Calculated properties

Crystal, Space group, Case, experiment, Functional, Remark, Result
ordered Ge1.5Sn1.5N4, Pm, -, -, DFT (r2SCAN), -, computed band-gap energy 1.18 eV
K2PO3F, Pnma, "neutral vacant K site (Vac_K) (7-fold site), 28-atom cell", -, optB86b-vdW, -, total spin moment ms of the cell 0.999 μ_B; highest spin moment of any atom 0.088 μ_B
Hg2CdS3, P3m1, "Cu atom occupying a Cd lattice site (Cu_Cd), 1 in 4", -, DFT-PBEsol, doubtful: it includes the strain energy of another functional's geometry, substitution energy E_sub 1.50 eV
ZrHfCO, R3m, -, -, DFT-PBEsol, without LO-TO splitting, highest phonon wavenumber at q = 0 (without LO–TO splitting) 658 1/cm
NbN(110) surface, I41md, 17.5 Å film, -, MACE-MPA-0+D3(BJ) (machine-learned potential), -, specific surface energy 3.33 J/m^2
CuNiCo(110) surface, I4mm, 7.0 Å film, -, MACE-MPA-0 (machine-learned potential), -, specific surface energy 2.04 J/m^2
TiSiN2O, Cc, -, -, SevenNet-l3i5 (machine-learned potential), -, Voigt–Reuss–Hill shear modulus 42.52 GPa; E_Hill 113.7 GPa; VRH Poisson's ratio 0.337; longitudinal wave velocity of the polycrystalline aggregate 7.911 km/s; polycrystalline transverse sound velocity 3.923 km/s; Debye temperature from elastic constants 538.5 K
GeSiCSn, P63mc, "Ga atom occupying a Ge lattice site (Ga_Ge), 1 in 8", -, DFT (r2SCAN), -, substitution energy E_sub 0.26 eV
2H-GaAs(11-20) surface, -, 10.2 Å film, GaAs (F-43m): ionisation energy 5.56 eV, RPBE, -, E_vac − E_VBM 4.94 eV
Ti5C2N3, C2/m, "B atom occupying a N lattice site (B_N) (site 1 of 2), 4.76% B", -, DFT-PBE, -, DOS within ~0.4 eV of EF 0.329 states/eV per atom
CuPt-ordered Ga0.5Al0.5As, -, -, -, DFT (LDA), -, a-axis length 3.985 angstrom; unit cell dimension c 19.51 angstrom; ρ_calc 4.577 g cm⁻³; mean nearest-neighbour (NN) spacing 2.439 angstrom; shortest interatomic distance 2.436 angstrom
MgCd3S4, P21/m, "(010) surface, 7.6 Å film", -, PBEsol+D3, -, electron affinity 4.56 eV